formula, space group, system, theory, remark, result
diamond cubic Si, Fd-3m, "Mn on Si's site, charge +1, 2 unpaired electrons, no free-carrier scattering, 1e20 defects/cm³", PBEsol (partly with r2SCAN force constants) + T-matrix and Boltzmann transport, "the same calculation in r2SCAN missed its lab check on dopants that give free carriers; leaves out scattering by the defect's spin or reorientation; from a small supercell, whose images affect the defect strongly; sensitive to a small gap between the defect's levels", phononic thermal conductivity kph at 200 K 96.0 W/(m·K); phononic thermal conductivity kph at 400 K 51.0 W/(m·K); phononic thermal conductivity kph at 600 K 35.6 W/(m·K)
cubic Co, Fm-3m, "atomic Cl_ads on the (111) face, hcp-hollow adsorption of Cl at a close-packed step (type B, triangular microfacet), binding to 1 Co in the edge row and 2 in the terrace, Cl–Cl spacing 7.3 Å along the step, unreconstructed vicinal (332) with 11.3 Å terraces", DFT (PBEsol), not checked against measurements; on a coarse k-mesh; may be a saddle, relative energy (lowest-energy step site set to zero) 0.29 eV
HfOF2 in the amorphous phase, -, "reaction Hf* + 4 F* + 2 HI(g) → Hf vacancy + HfF2I2(g) + 2 HF(g) at a top Hf atom (originally bonded to 6 F), 1.39 nm² supercell", rev-vdW-DF2//r2SCAN+rVV10, r2SCAN+rVV10 missed its lab check on which materials etch; one site of one small amorphous model, overall reaction energy per removed atom 2.98 eV
"AlN, layered hexagonal, buckling suppressed by constraint, cation-site dopants Li (12.5%) and P (12.5%)", -, "fully relaxed Al36Li6P6N48 supercell, one special quasi-random structure", DFT-LDA, not checked against measurements, unit-cell dimension a 3.274 Å; cell parameter c 4.064 Å
uncovered (0001) face of ruthenium, -, "band of the rock of CH3 bonded to Al (the lower in wavenumber of 2 such; one mode per cell) at the reacting site after the step AlMe3 → AlMe2* + Me*, 1.0 nm² surface cell", rev-vdW-DF2, such values missed their lab check in r2SCAN+rVV10; the product may have lower forms, harmonic frequency 622 1/cm
amorphous indium gallium zinc oxide with an atomic ratio of In:Ga:Zn = 2:3:1, -, "In atom (neighbours O at 2.03, 2.09 and 2.10 Å; H at 1.72 Å; nearest metal In at 3.16 Å; 1.72 Å from the defect) at an O vacancy holding two H (charge 0; as two H on metals; the missing O was bonded to 2 In and 1 Ga; nearest metals Ga at 1.8 Å, In at 2.1 Å, In at 2.5 Å, Ga at 3.0 Å and Zn at 3.0 Å)", r2SCAN meta-GGA, "such values missed their lab check, which had only other elements; a learned potential made the glass", ¹¹⁵In quadrupolar coupling constant C_Q -309 MHz; EFG tensor asymmetry 0.52
reaction Ni(iPr-dad)2* → Ni(iPr-dad)* + iPr-dad* on Al/Ni-terminated NiAl(110) precovered with 12.2 Al per nm², -, "1.64 nm² cell, iPr-dad: 1,4-diisopropyl-1,4-diazabutadiene", r2SCAN+rVV10//rev-vdW-DF2, "the same calculation in rev-vdW-DF2 missed its lab check on clean surfaces' barriers; the barrier may be too high, as the path starts above the reactants' lowest state; no saddle was found on the path", "activation energy along the proposed path, from the adsorbed reactant 1.33 eV; apparent activation energy along the proposed path, relative to the reactant in the gas phase 0.08 eV"
gaseous Fe(acac)3, -, name: tris(acetylacetonato)iron, G0W0@ωB97X-D3(BJ)//ωB97X-D3(BJ), not checked against measurements, "binding energy of occupied level 1, counted from the highest, with levels of like energy grouped 8.4 eV; binding energy of occupied level 2, counted from the highest, with levels of like energy grouped 8.9 eV; binding energy of occupied level 3, counted from the highest, with levels of like energy grouped 9.2 eV; binding energy of occupied level 4, counted from the highest, with levels of like energy grouped 9.7 eV; binding energy of occupied level 5, counted from the highest, with levels of like energy grouped 10.6 eV; binding energy of occupied level 6, counted from the highest, with levels of like energy grouped 10.9 eV"
amorphous oxide of In and Zn in the atomic ratio 2:1, -, "O atom (bonded to 4 In; 2.91 Å from the defect) at an O vacancy (charge +2; the missing O was bonded to 3 In; nearest metals In at 2.0 Å, In at 2.3 Å, Zn at 3.3 Å, In at 3.3 Å and In at 3.6 Å)", r2SCAN meta-GGA, "not checked against measurements; a learned potential made the glass; the structure isn't a minimum in HSE06; includes a lasting rearrangement of the glass; without the cell's charged background, about 0.2 eV higher per unit of positive charge; with the core hole its sign may differ", "initial-state O 1s binding energy relative to the average for oxygen in the defect-free film -0.20 eV; initial-state contribution to the O 1s binding energy shift, referenced to the same atom with no defect present -0.14 eV"
ring opening of adsorbed cyclo[CCCCHCHCH] to CCHCHCHCC* on Rh(100), -, -, RPBE//rev-vdW-DF2, not checked against measurements, "surface reaction energy ΔE, each adsorbate in its own cell -1.37 eV"
BN, -, "knocked-on nitrogen atom, hexagonal BN structure, atom with 3 B neighbours, 192 atoms at 0 K, lattice from r2SCAN+rVV10, recoil direction [0.16 -1 0.84 0.47] (60° from a bond), passing 1.0 Å from the N atom 4.2 Å along the path, one run with a 24.8 eV recoil", r2SCAN molecular dynamics, -, kinetic energy of the primary knock-on atom at 27.23 fs 1.99 eV; kinetic energy of the primary knock-on atom at 39.53 fs 1.95 eV; kinetic energy of the primary knock-on atom at 60.14 fs 0.90 eV; kinetic energy of the primary knock-on atom at 86.36 fs 0.28 eV; kinetic energy of the primary knock-on atom at 132.57 fs 0.11 eV
Si3H8* on Si-terminated TaSi2(10-12) precovered with 11.8 Si*/nm², -, supercell area of 1.53 nm², RPBE//rev-vdW-DF2, the same calculation in rev-vdW-DF2 missed its lab check on clean surfaces, binding energy to the surface (negative if bound) 0.45 eV